According to one-shot HSE06 on r2SCAN+rVV10 orbitals and geometries, an unsupported (-101) nanosheet comprising 8 cationic layers of m-Hf0.5Zr0.5O2 (P21/c) (Hf and Zr in alternate planes, with 1 × (O replaced by 2 F) on each face per 35 Å² cell) (remark: not checked against measurements) has a specific surface energy (mean of both faces, relative to the crystal and free HF and H2O at 0 K) of 0.17 J/m2, a formation energy relative to bulk monoclinic P21/c and gas-phase HF and H2O at 0 K of 45.3 meV per cation, an E_sub per substitution of 2 F for one O on the pristine slab, using HF and producing H2O (negative when energetically favoured) of -2.730 eV and an ionisation energy change ΔIE from the bare film (bulk band-edge reference, two-face average) of 1.95 eV. According to one-shot HSE06 on r2SCAN+rVV10 orbitals and geometries, a slab model of the orthorhombic Pca21 ZrO2 (010) surface (free-standing, 6 cation layers) (polar axis c, with 1 × (O replaced by 2 Cl) on each face per 27 Å² cell) (remark: not checked against measurements) has a specific surface energy (mean of both faces, relative to the crystal and free HCl and H2O at 0 K) of 0.93 J/m2, a formation energy relative to bulk monoclinic P21/c and gas-phase HCl and H2O at 0 K of 320.7 meV per cation, an E(parent bulk) − E(monoclinic P21/c bulk) of 62.4 meV per cation, an E_sub per substitution of 2 Cl for one O on the pristine slab, using HCl and producing H2O (negative when energetically favoured) of -1.375 eV and an ionisation energy change ΔIE from the bare film (bulk band-edge reference, two-face average) of 1.26 eV. At the HSE06 on r2SCAN+rVV10 geometries level, a slab model of the orthorhombic Pca21 HfO2 (110) surface (free-standing, 8 cation layers) (polar axis c, with 1 × (O replaced by NH) on each face per 36 Å² cell) (remark: not checked against measurements) shows a specific surface energy (mean of both faces, relative to the crystal and free NH3 and H2O at 0 K) of 2.13 J/m2, a formation energy relative to bulk monoclinic P21/c and gas-phase NH3 and H2O at 0 K of 677.9 meV per cation, an E(parent bulk) − E(monoclinic P21/c bulk) of 72.4 meV per cation and a total-energy change per substitution of NH for O on the bare film, with uptake of NH3 and release of H2O (negative when energetically favoured) of 1.052 eV.